crystal; symmetry; case; theory; remark; result
Zr5Sn4; P63/mcm, no. 193; r²SCAN geometry; HSE06 + Boltzmann transport with a constant mean free path; not checked against measurements; "relative resistivity change in a transverse magnetic field (orbital effect, averaged over three axes, B times mean free path of 100 T nm) 5.0 %; relative resistivity change in a transverse magnetic field (orbital effect, averaged over three axes, B times mean free path of 1000 T nm) 91 %; ordinary (orbital) longitudinal magnetoresistance averaged over three axes at a field–mean-free-path product of 100 T nm 2.0 %; ordinary (orbital) longitudinal magnetoresistance averaged over three axes at a field–mean-free-path product of 1000 T nm 25 %"
BCl3 adsorbed on Si0.5Ge0.5(100) with OH on the Si and H on the Ge of each dimer, on alternate sides of the row; -; non-dissociative adsorption, θ = 0.82 nm⁻²; rev-vdW-DF2//r2SCAN+rVV10; "not checked against measurements; one random arrangement of the alloy"; adsorption energy, defined as E(adsorbate/surface) − E(surface) − E(free adsorbate) -0.79 eV
a-Si3N4 with an areal density of 4.3 per nm² for NH2 and 4.3 per nm² for NH; -; "tetrakis(tert-butoxo)hafnium adsorbed on a full inhibitor layer of acetic acid (bound by AcOH + NH2* → C2H3O2* + NH3; 4.3 per nm²), surface cell area 1.16 nm²"; transition-state theory on ωB97M-V//r2SCAN+rVV10; "not checked against measurements; crowded by its periodic images; one patch of a glass that a learned potential made; the slab has a lower form; with estimated vibrations"; "Arrhenius activation energy for molecular desorption (250 °C) 1.02 eV; common logarithm of k_des in s⁻¹ for the molecularly adsorbed species leaving intact at 150 °C 8.7; common logarithm of k_des in s⁻¹ for the molecularly adsorbed species leaving intact at 250 °C 11.0; common logarithm of k_des in s⁻¹ for the molecularly adsorbed species leaving intact at 350 °C 12.6"
bare InP(110); -; "surface P atom (bonded to 3 In, and to F of the adsorbate; 0.4 Å below the adsorbate-free surface's top heavy atom) beside reacted F2 (split into F (on P) and F (on In)), coverage 0.68 per nm²"; r2SCAN+rVV10; other products may be lower; "smallest bond length d(P–In) 2.56 Å; max. P-In bond distance 2.65 Å; d(P–F_ads) 1.62 Å"
an isolated pair of neutral Ti and Ag atoms; -; lowest electronic state found, head-on collision, by centre-of-mass energy; scalar-relativistic CCSD(T); not checked against measurements; "r_min at 1 eV 1.989 Å; r_min at 3 eV 1.836 Å; r_min at 10 eV 1.581 Å; r_min at 30 eV 1.329 Å; r_min at 100 eV 1.052 Å; r_min at 300 eV 0.817 Å"
oxygen vacancy (V_O) in a-InGaZnO4; -; averaged over 5 sites whose O site has 3 In and 1 Zn neighbours; HSE06; "a learned potential made the glass; not checked against measurements; the RPA puts such levels lower in energy; some of its traps are shallow in r2SCAN, and may ionise in a larger cell"; "charge-state transition level (+2/0) under the CBM 0.05 eV; E_CBM − ε(+2/0), with any energy-lowering hop made in each charge state -0.11 eV; +2/0 transition level below the conduction band, with both charges kept at one site 0.33 eV"
Cu3AsSe4; I-42m, no. 121; r²SCAN geometry; LAK + Boltzmann transport with a constant mean free path; "the same calculation in r2SCAN missed its lab check; a component's sign depends on the scattering that is assumed"; "low-field ordinary Hall constant at 295 K for a field applied along the a direction (positive if hole-like) 15.8 ×10⁻¹⁰ m³/C; ordinary weak-field Hall coefficient at 295 K with the field along the c axis (negative for electron-like carriers) 3.65 ×10⁻¹⁰ m³/C; ordinary Hall coefficient R0 in the weak-field limit at 295 K, averaged over directions (negative for electron-like carriers) 11.8 ×10⁻¹⁰ m³/C"
gas-phase dissociative ionization e⁻ + MoCp2F2 → MoCp2F + F⁺ + 2 e⁻; -; -; B2GP-PLYP-D3(BJ)//ωB97X-D3(BJ); not checked against measurements; 0 K thermochemical limit for the reaction 21.40 eV
C; Fd-3m; N on C's site next to N on C's site, charge 0, atom: C with 1 N at 1.45 Å and 3 C at 1.52 to 1.55 Å, 1.4 Å from the defect; r2SCAN ΔSCF; such values missed their lab check; "ΔBE(C 1s) vs. defect-free bulk 0.74 eV; initial-state C 1s binding-energy shift with respect to the pristine crystal 0.67 eV; core-hole screening component of the carbon 1s XPS chemical shift vs. the defect-free crystal 0.07 eV"
the gas-phase dissociative electron attachment e⁻ + ZrCl(OEt) → ZrCl + OEt⁻; -; -; PBE0-D3(BJ)//ωB97X-D3(BJ); "not checked against measurements; a ground state's spin is unsure"; 0 K thermochemical limit for the reaction 3.55 eV
AlCl3/TiO2-terminated tetragonal SrTiO3(001) (clean); -; non-dissociative adsorption, θ = 0.83 nm⁻²; RPBE-D3//r2SCAN+rVV10; "not checked against measurements; partly dissociated, with a bond stretched by over 18%; the real surface's reconstruction is left out"; adsorption energy using one-half the total energy of free Al2Cl6 as the zero -2.74 eV
gas-phase reaction WMeF5 → WF5 + Me; -; -; a collision-limit estimate on ωB97M(2)//PBE0-D3(BJ); not checked against measurements; "log10(k∞,max/s⁻¹) at 200 °C -3.8; log10(k∞,max/s⁻¹) at 300 °C 0.0; log10(k∞,max/s⁻¹) at 400 °C 2.7"
B20 CoSi(001) / 7 atomic planes of N-terminated rock-salt TaN(111) / B20 CoSi(001) junction; -; layers named in order from the bottom, domain matching 5:12:5 in surface cells, strain within 2.7%, close-packed rows offset in azimuth by 7° then 7° relative to the preceding layer; LDA + Landauer transport; "the same calculation in r2SCAN missed its lab check on sharp joins of pure metals; an idealized interface; a layer is distorted or partly rebuilt; may not be converged; sensitive to the cell, as the crystal has few channels; its magnetic state is unsure; a lower structure may exist"; "specific resistance of the spin-up channel 77.3 fΩ m²; spin-resolved specific resistance (spin down) 77.2 fΩ m²"
Ru(0001), with a full layer of H in fcc hollows; -; C atom (bonded to 3 H and C) of intact adsorbed BuNH2, coverage 0.99 per nm²; r2SCAN ΔSCF on r2SCAN+rVV10 geometries; not checked against measurements; initial-state part of the C 1s shift (relative to C bonded to 3 H and C in gaseous BuNH2, after adding the adsorbate-free surface's work function) 0.84 eV
180° domain wall on (100) in ferroelectric orthorhombic Pca2_1 ZrO2 with La substituted for Zr at the wall; -; tetragonal mode preserved across the wall, polar layers in registry, charge state -1, defect at (0, 0, 0) in the nonpolar parent cell, one defect per 51 Å² of wall; HSE06 on r2SCAN+rVV10 geometries; "not checked against measurements; the wall slides freely from some places; the fixed cell favours places midway through a step; uncorrected for its images' field, which can attract the wall"; Eb to the domain wall (positive if attractive) 0.155 eV
first intermediate in the aqueous cleavage of the Si-Si bond of SiH2(SiH3)-SiH3 (a cluster model of silicon) by F⁻ with NH4⁺; -; "3 further explicit waters, etchant at 1 mol/L, its parts already together, associative path; at this point: adduct"; B3LYP-D4/C-PCM; -; "Si(central)–Si(leaving) bond length 2.464 Å; Si-F bond length (entering group) 1.899 Å; new bond–leaving group bond angle 177 °"
a-Hf2Si2O5N2; -; reaction Si-N + H2O → Si-OH + H-N of one molecule with one Si-N bond, at one 1.69 Å bond picked as typical, with the attacked Si bonded to 3 O and 1 N, and the leaving N to 2 Si and 1 Hf at angles of 121° and 139° to the bond; transition-state theory on r2SCAN+rVV10; "not checked against measurements; a learned potential made the glass; other bonds change too; the search is unsure in glasses with a metal; the attacked bond doesn't fully break; no tunnelling or back reaction"; "decadic logarithm of the rate in s⁻¹, normalised per bond, with the dissolved molecules in equilibrium with 1 bar of gas at 400 °C -10.1; decadic logarithm of the rate in s⁻¹, normalised per bond, with the dissolved molecules in equilibrium with 1 bar of gas at 900 °C -3.6"
reaction Ni(dmap)* → Ni(CH3N(CH3)CH2C(CH3)O)* + H* on Si-terminated NiSi2(111); -; dmap: 1-dimethylamino-2-propoxide; rev-vdW-DF2; the barrier may be too low, as DFT didn't follow the whole path; "d(C–H) at the transition state for the bond being cleaved 1.97 Å; TS imaginary mode frequency with a frozen slab (absolute value) 358 cm^-1; net atomic Bader charges summed over the adsorbate in the transition state -1.02 e; ΔE_ZPE‡ for the forward reaction -0.21 eV"
a free-standing (001) film of 6 cation layers cut from polar orthorhombic (Pca21) Hf0.5Zr0.5O2; -; polar axis c, Hf and Zr in alternate planes, with 1 × (F⁻ added on the positive face and H⁺ added on the negative face) per 26 Å² cell; one-shot HSE06 on r2SCAN+rVV10 orbitals and geometries; "this method missed its lab check; sensitive to the arrangement of H; the k-mesh can miss a band edge"; "depth of the bulk valence band maximum below the vacuum level of the positive polar face 7.49 eV; ionisation potential from the bulk valence band maximum at the negatively polarised face 7.50 eV"
Rh; Fm-3m; jump of one solute Ge atom into a neighboring Rh vacancy, 2.69 Å jump with fractional vector 0, 0.5, 0.5; r2SCAN + a wind-force scattering model; "this method missed its lab check; its sign is often wrong in transition metals"; electromigration wind-force coefficient K, Z*_wind × ρ, with j parallel to the jump vector (negative = force in the direction of electron flow) 59 uOhm cm
monoclinic hafnium oxide; P21/c, no. 14; arsenic incorporated on the oxygen sublattice (As_O), O site type: 4 × Hf at mean 2.20 Å, spin polarization 1 μB at q = +4 and 0 μB at q = +3; r2SCAN; "it has rearranged away from the named sites; one charge is never the lowest (negative U)"; "ΔQ (+4/+3) 2.38 amu^½ Å; largest atomic displacement between the +4 and +3 charge states 0.10 Å"
4H-SiC; P63mc; vacancy of Si next to interstitial H, 4H polytype, charge -3, on the Si site with 4 C at 1.88 to 1.89 Å, atom: Si with 4 C at 1.78 to 1.91 Å, 3.0 Å from the defect; r2SCAN; -; "QTAIM atomic charge of Si in the ground state 2.73 e; change in Si Bader charge relative to the perfect crystal 0.00 e"
wurtzite AlN; P63mc; interstitial Ni, in the lowest form on its migration path; HSE06; not checked against measurements; "lowest eigenvalue of the elastic dipole tensor in charge state 0 (positive for lattice expansion) 13.2 eV; second-largest principal component of the elastic dipole tensor for charge state 0 (positive if the defect expands the lattice) 14.1 eV; largest principal value of the elastic dipole tensor in charge state 0 (positive for lattice expansion) 14.1 eV"
c-Ge (Fd-3m) containing 1.4×10²¹ As atoms per cm³ on lattice sites (3.12 at.%); -; neutral dopants arranged periodically, fixed undoped r2SCAN cell, without spin-orbit interaction, Ec evaluated at L; r2SCAN; not checked against measurements; "band velocity at the Fermi surface normalized to the undoped band's (corrected for the dopant array's band folding) 0.99; unfolded spectral weight at the Fermi wave vector kF 86 %; projection of the band onto As atoms at the Fermi surface 7.4 %; contribution of the replaced host atom to the band at the Fermi surface before doping 3.1 %"
bare Mo(110) slab; -; "MoCl5 adsorbed on a full inhibitor layer of butanoic acid (bound by nPrCOOH → C4H7O* + O* + ½ H2; 3.9 per nm²), surface cell area 1.54 nm²"; transition-state theory on rev-vdW-DF2//r2SCAN+rVV10; "not checked against measurements; the adsorbed precursor is ionized, so this holds only at about one per cell; with estimated vibrations"; "Arrhenius activation energy for molecular desorption (400 °C) 0.86 eV; common logarithm of k_des in s⁻¹ for the molecularly adsorbed species leaving intact at 250 °C 8.5; common logarithm of k_des in s⁻¹ for the molecularly adsorbed species leaving intact at 400 °C 10.4; common logarithm of k_des in s⁻¹ for the molecularly adsorbed species leaving intact at 550 °C 11.6"
one H atom on free-standing pristine graphene; -; at the transition state for passing through; r2SCAN+rVV10; -; "separation from the middle plane of the host sheet 0.00 Å; Bader net charge Q_H 0.53 e; magnetic moment in the PAW sphere of H 0.00 μB; minimum guest-to-sheet hydrogen–carbon distance r_min 1.21 Å; largest sheet-atom displacement 0.05 Å; E_def(sheet) 0.30 eV"
bond-breaking step that turns adsorbed AlHF2 into adsorbed AlHF plus fluorine adatom on Al/Rh-terminated RhAl(110); -; -; RPBE//rev-vdW-DF2; -; "energy barrier for the surface reaction from the adsorbed initial state 1.10 eV; apparent activation energy relative to the gas-phase reactant -0.93 eV"
fcc Cu(110) with an ordered (1×1) H monolayer; -; single primitive cell in the surface plane, no lateral supercell; LAK + Boltzmann transport; "the same calculation in r2SCAN missed its lab check; the layer's order was imposed; the layer has no moiré or disorder to scatter from"; "diffusivity of surface scattering, 1 - p (0 if perfectly specular) 0.539; resistivity size-effect coefficient per surface, Δρ × t, thick-film limit, average over current directions 7.10 μΩ cm nm; (ρ − ρ_bulk)·d per surface of a thick film, current parallel to [1-10] 4.97 μΩ cm nm; (ρ − ρ_bulk)·d per surface of a thick film, current parallel to [001] 9.23 μΩ cm nm"
isolated system of two neutral silicon atoms; -; lowest state found, V(r)/(Z_1Z_2e²/4πε_0r); scalar-relativistic r2SCAN; not checked against measurements; "screening function φ(1.5 Å) 0.00241; screening function φ(1.6 Å) 0.000921; screening function φ(1.8 Å) -0.00106; screening function φ(2 Å) -0.00219"
gaseous (CF3)2CHOH; -; name: hexafluoroisopropanol; ωB97M-V//ωB97X-D3(BJ); -; "vertical ionization potential 12.15 eV; IE_ad 11.33 eV"
tetragonal Hf0.5Zr0.5O2 in P42/nmc with Y at 6.25% and Ce at 3.12% of the cation sites and O vacancies at 1.56% of the O sites for charge neutrality; -; zero pressure, one Zr15Hf14Y2CeO63 SQS; LDA; -; "shortest cell edge in the pseudocubic setting 5.047 Å; intermediate pseudocubic lattice parameter 5.063 Å; longest pseudocubic lattice constant 5.094 Å"
gas-phase reaction WCl(NH2)5 → WCl(NH2)4 + NH2; -; -; a collision-limit estimate on CCSD(T)//PBE0-D3(BJ); not checked against measurements; "log10(k∞,max/s⁻¹) at 200 °C -2.7; log10(k∞,max/s⁻¹) at 300 °C 1.2; log10(k∞,max/s⁻¹) at 400 °C 3.9"